Calculated properties

formula & space group & system & theory & remark & result \\
\hline
ordered Sr$_{0.5}$Ca$_{0.5}$ & P4/mmm & - & PBEsol+D3(BJ) & - & density of states N(E) averaged over approximately E$_{F}$ ± 0.4 eV 1.214 states/eV per atom; Drude plasma energy ħω_p averaged over directions 1.822 eV; intraband plasma frequency ω$_{p}$ (E ∥ ab) 1.860 eV; Drude plasma energy ħω_p along the c axis 1.743 eV; direction-averaged ρλ 31.18 10⁻¹⁶ Ω m²; ρλ perpendicular to the c-axis 30.63 10⁻¹⁶ Ω m² \\
theta-CuGa2 & P4/mmm & neutral Ga vacancy, 24-atom cell & LDA & - & density of states N(E) averaged over approximately E$_{F}$ ± 0.4 eV 0.309 states/eV per atom \\
LaAgSb$_{2}$ & P4/nmm & - & r²SCAN & doubtful & density of states N(E) averaged over approximately E$_{F}$ ± 0.4 eV 0.238 states/eV per atom \\
Ti$_{2}$AlCu & P4/mmm & H$_{i}^{×}$, supercell size: 32 atoms & LDA & - & density of states N(E) averaged over approximately E$_{F}$ ± 0.4 eV 0.896 states/eV per atom \\
ordered As$_{2}$Se$_{0.5}$S$_{0.5}$ & P3m1 & I$_{Se}$ (site 2 of 2), 1/6 substitution & rev-vdW-DF2 & doubtful & density of states N(E) averaged over approximately E$_{F}$ ± 0.4 eV 0.342 states/eV per atom \\
hP12-WB2 & P63/mmc & Al substituting for B (site 3 of 3), 3.12% Al & r²SCAN & - & density of states N(E) averaged over approximately E$_{F}$ ± 0.4 eV 0.269 states/eV per atom \\
NiAs-type TiAs & - & - & LDA & - & density of states N(E) averaged over approximately E$_{F}$ ± 0.4 eV 0.746 states/eV per atom \\
ordered Sn$_{0.375}$Si$_{0.125}$Ge$_{0.5}$ & R3 & - & r²SCAN & - & density of states N(E) averaged over approximately E$_{F}$ ± 0.4 eV 0.275 states/eV per atom; formation energy referenced to the R3 phases of Sn$_{3}$Ge$_{5}$ and Sn$_{3}$Si$_{5}$ -7.744 meV per atom \\
HfZr3N4 & Pm-3m & neutral Zr vacancy, 32-atom cell & PBEsol & - & density of states N(E) averaged over approximately E$_{F}$ ± 0.4 eV 0.310 states/eV per atom \\
WNbSe2Te2 & P3m1 & - & optB88-vdW & - & density of states N(E) averaged over approximately E$_{F}$ ± 0.4 eV 0.469 states/eV per atom \\
ZrN & P6$_{3}$/mmc & Hf$_{Zr}$, 25% Hf doping & PBEsol & - & density of states N(E) averaged over approximately E$_{F}$ ± 0.4 eV 0.277 states/eV per atom \\
TiCrB & P-62m & Cl substituting for B (next to 6 Cr and 3 Ti), 11.1% Cl & PBEsol & - & density of states N(E) averaged over approximately E$_{F}$ ± 0.4 eV 0.664 states/eV per atom; DOS spin polarization near E$_{F}$ -4.14 %; net spin magnetisation per cell 10.07 μB; largest local magnetic moment (spin contribution) 1.422 μB \\
ordered Zr$_{0.5}$Ti$_{0.5}$H & Pmmm & - & PBE & - & density of states N(E) averaged over approximately E$_{F}$ ± 0.4 eV 0.629 states/eV per atom \\
TaMoS$_{2}$Se$_{2}$ & P$\bar{6}$m2 & Sb$_{S}$, at a (0001) biaxial strain of -3% (ordered structure's axes), site fraction 1/8 & PBE+D3(BJ) & doubtful & density of states N(E) averaged over approximately E$_{F}$ ± 0.4 eV 0.545 states/eV per atom \\
Heusler VMn2Al & Fm-3m & In substituting for Al, 1 in 8 & SCAN & doubtful & density of states N(E) averaged over approximately E$_{F}$ ± 0.4 eV 0.439 states/eV per atom; DOS spin polarization near E$_{F}$ 7.73 %; net spin magnetisation per cell 35.64 μB; largest local magnetic moment (spin contribution) 3.385 μB \\
NbSiP & P4/nmm & Va$_{P}^{×}$, supercell size: 24 atoms & LDA & - & density of states N(E) averaged over approximately E$_{F}$ ± 0.4 eV 0.280 states/eV per atom \\
TiTaAlC & P6$_{3}$mc & - & r2SCAN+D3(BJ)-ATM & - & density of states N(E) averaged over approximately E$_{F}$ ± 0.4 eV 0.324 states/eV per atom \\
NbMoAs2 & P-3m1 & neutral As-on-Nb antisite (site 1 of 2), 32-atom cell & PBEsol & - & density of states N(E) averaged over approximately E$_{F}$ ± 0.4 eV 0.468 states/eV per atom \\
La2Pd2Cd & P4/mbm & neutral Cd-on-Pd antisite, 30-atom cell & PBEsol & - & density of states N(E) averaged over approximately E$_{F}$ ± 0.4 eV 0.677 states/eV per atom \\
ordered Hf$_{0.5}$Zr$_{0.5}$N & P$\bar{6}$m2 & N$_{i}^{×}$, supercell size: 36 atoms & PBE & - & density of states N(E) averaged over approximately E$_{F}$ ± 0.4 eV 0.231 states/eV per atom \\
ordered Hf$_{0.5}$Zr$_{0.5}$C & P4/mmm & Va$_{Hf}^{×}$, supercell size: 32 atoms & PBE & - & density of states N(E) averaged over approximately E$_{F}$ ± 0.4 eV 0.258 states/eV per atom \\
TiMoS$_{4}$ & P$\bar{6}$m2 & Nb$_{Mo}$, 1/4 substitution & PBE+D3(BJ) & - & density of states N(E) averaged over approximately E$_{F}$ ± 0.4 eV 0.396 states/eV per atom \\
ordered Sn$_{0.5}$Ge$_{0.5}$ & F$\bar{4}$3m & As$_{Ge}$, 25% As doping & LDA & doubtful & density of states N(E) averaged over approximately E$_{F}$ ± 0.4 eV 0.270 states/eV per atom \\
LiCo$_{6}$P$_{4}$ & P$\bar{6}$m2 & Te$_{P}$ (9-fold site), 12.5% Te doping & PBEsol & - & density of states N(E) averaged over approximately E$_{F}$ ± 0.4 eV 0.623 states/eV per atom \\
NbMoN2 & P-3m1 & - & PBE & - & density of states N(E) averaged over approximately E$_{F}$ ± 0.4 eV 0.447 states/eV per atom \\
Hf2Zr3Pb & P-6m2 & neutral Zr interstitial, 24-atom cell & PBE & - & density of states N(E) averaged over approximately E$_{F}$ ± 0.4 eV 0.905 states/eV per atom \\
Ag$_{5}$CuGe$_{2}$ & Pmm2 & Zn$_{Ge}$ (site 1 of 2), 25% Zn doping & PBE+SOC & - & density of states N(E) averaged over approximately E$_{F}$ ± 0.4 eV 0.299 states/eV per atom \\
Hf$_{2}$ZrSe$_{3}$Te$_{3}$ & P3m1 & Va$_{Zr}^{×}$, supercell size: 36 atoms & LDA & - & density of states N(E) averaged over approximately E$_{F}$ ± 0.4 eV 0.287 states/eV per atom \\
SnGe3 & P-4m2 & neutral Sn vacancy, 32-atom cell & PBEsol & - & density of states N(E) averaged over approximately E$_{F}$ ± 0.4 eV 0.244 states/eV per atom \\
β-MoGe$_{2}$ & - & Pb$_{Mo}$, +1% biaxial strain in the (001) plane, 1/9 doping & optB88-vdW & - & density of states N(E) averaged over approximately E$_{F}$ ± 0.4 eV 0.327 states/eV per atom \\
NbWSe$_{3}$Te & P3m1 & - & PW91 & doubtful & density of states N(E) averaged over approximately E$_{F}$ ± 0.4 eV 0.451 states/eV per atom \\
PdSe & P4$_{2}$/m & - & PBE & - & density of states N(E) averaged over approximately E$_{F}$ ± 0.4 eV 0.251 states/eV per atom \\